GGA-PBE predicts that the (100) surface of YCrO3 [Pnma] (5.6 Å film) (remark: not the ground state) has a surface formation energy of 1.4 J m⁻².
MACE-MPA-0 (machine-learned potential) predicts that the monoclinic ZnCdMg₂O₄(0 1 0) surface [Cm] (slab thickness = 5.1 Å) has a surface formation energy of 1.0 J m⁻².
PET-OMat-S (machine-learned potential) predicts that the (001) surface of PdAs2 [C2/c] (5.3 Å film) has a surface formation energy of 1.0 J m⁻².
GGA-PBE predicts that the cubic WTl₂Cl₆(1 1 0) surface [Fm3̄m] (slab thickness = 10.7 Å) has a surface formation energy of 0.1 J m⁻².
r2SCAN meta-GGA predicts that the rock salt SiC(0 0 1) surface [Fm3̄m] (slab thickness = 12.2 Å) (remark: doubtful: it includes the strain energy of another functional's geometry) has a surface formation energy of 1.5 J m⁻². When SiC (hexagonal, P63mc) is measured, the mean surface energy is 3 J/m².
GGA-PBEsol predicts that the orthorhombic AlIn₂N₃(1 0 0) surface [Cmc2₁] (slab thickness = 15.3 Å) has a surface formation energy of 1.6 J m⁻².
r2SCAN+D4 predicts that the B1 YbTe(0 0 1) surface (slab thickness = 12.5 Å) (remark: doubtful: it includes the strain energy of another functional's geometry) has a surface formation energy of 0.5 J m⁻².
PW91 gives the orthorhombic MoW₂Si₆(0 0 1) surface [C222] (slab thickness = 19.8 Å) (remark: doubtful: it includes the strain energy of another functional's geometry) a surface formation energy of 1.9 J m⁻².
PW91 gives the orthorhombic NbTi₄N₅(0 0 1) surface [Immm] (slab thickness = 15.2 Å) (remark: doubtful: it includes the strain energy of another functional's geometry) a surface formation energy of 2.7 J m⁻².
PBE+D3(BJ) gives the trigonal Ga₃PAsSb(112̄0) surface [P3m1] (slab thickness = 4.1 Å) (remark: doubtful: it includes the strain energy of another functional's geometry) a surface formation energy of 0.6 J m⁻².
GGA-PBE predicts that the monoclinic PbCdO₂(0 1 0) surface [P2₁/m] (slab thickness = 4.0 Å) (remark: doubtful: it includes the strain energy of another functional's geometry) has a surface formation energy of 0.4 J m⁻².
SevenNet-l3i5 (machine-learned potential) predicts that the monoclinic ordered Sc₀.₅In₀.₅N(0 1 0) surface [C2/m] (slab thickness = 6.5 Å) has a surface formation energy of 1.6 J m⁻².
PET-OMat-S (machine-learned potential) predicts that the cubic CoSbS(0 0 1) surface [P2₁3] (slab thickness = 8.6 Å) has a surface formation energy of 0.8 J m⁻².
PET-OMat-S (machine-learned potential) gives the (11-20) surface of CoAgCu2Al6 [P3m1] (8.3 Å film) a surface formation energy of 1.1 J m⁻².
r2SCAN meta-GGA predicts that the wurtzite CdSe(101̄0) surface [P6₃mc] (slab thickness = 7.6 Å) (remark: doubtful: it includes the strain energy of another functional's geometry) has a surface formation energy of 0.3 J m⁻².
PET-OMat-S (machine-learned potential) predicts that the tetragonal HfSnO₄(1 1 0) surface [I4₁md] (slab thickness = 9.7 Å) has a surface formation energy of 1.2 J m⁻².
vdW-DF gives the cubic Ru₂P(1 1 1) surface [Fm3̄m] (slab thickness = 6.3 Å) (remark: doubtful: it includes the strain energy of another functional's geometry) a surface formation energy of 1.6 J m⁻².
GGA-PBE predicts that the rhombohedral NbTiCN(112̄0) surface [R3m] (slab thickness = 9.3 Å) has a surface formation energy of 2.7 J m⁻².
PET-OMAD-S+D3(BJ) (machine-learned potential) gives the (001) surface of Ir2SbAsS2 [P21] (11.8 Å film) a surface formation energy of 1.9 J m⁻².
rigid-ion Morse (force field) gives the orthorhombic ordered Sn₀.₅Si₀.₅O₂(0 1 0) surface [Cmmm] (slab thickness = 15.9 Å) a surface formation energy of 2.0 J m⁻².
GGA-PBE predicts that the (110) surface of HfNbCN [P4/mmm] (6.7 Å film) has a surface formation energy of 1.5 J m⁻².
PET-OMat-S (machine-learned potential) gives the tetragonal NiCuBaAs₂(1 0 0) surface [I4̄m2] (slab thickness = 6.3 Å) a surface formation energy of 0.6 J m⁻².
revPBE predicts that the hexagonal Na₃Sb(101̄1) surface [P6₃/mmc] (slab thickness = 8.3 Å) (remark: doubtful: it includes the strain energy of another functional's geometry) has a surface formation energy of 0.3 J m⁻².
GGA-PBEsol predicts that the delafossite InAgO₂(112̄0) surface [R3̄m] (slab thickness = 4.9 Å) has a surface formation energy of 1.0 J m⁻².